First-principles data

[DFT-HSE06] Ga2Al2Se3S [P3m1], Cl substituting for S (site 1 of 2), 12.5% Cl: calculated largest eigenvalue gap in the neighborhood of the Fermi level = 0.498 eV, calculated HOMO-LUMO energy gap ΔEHL = 0.000 eV
[r2SCAN+rVV10] S7 Se1 Sn4 [P3m1, No. 156], neutral S monovacancy (site 7 of 7), 36-site supercell: calculated largest eigenvalue gap in the neighborhood of the Fermi level = 0.910 eV, calculated HOMO-LUMO energy gap ΔEHL = 0.910 eV
[HSE06@PBE] β-Si3N4 [P63/m, No. 176], C substituting for N (site 2 of 2), C doping level: 12.5%: calculated largest eigenvalue gap in the neighborhood of the Fermi level = 2.652 eV, calculated HOMO-LUMO energy gap ΔEHL = 1.448 eV, net magnetic moment of the simulation cell (spin only) = 0.993 μ_B, largest atomic spin magnetic moment = 0.223 μ_B; vs measured: undoped Si3N4 (amorphous): band gap 5.0 eV (stoichiometric)
[HSE06+D3(BJ)] Al6 As3 N1 P2 [P31m, No. 157], Er substituting for Al (site 1 of 3), 1-in-18 replacement (remark: doubtful): calculated largest eigenvalue gap in the neighborhood of the Fermi level = 1.277 eV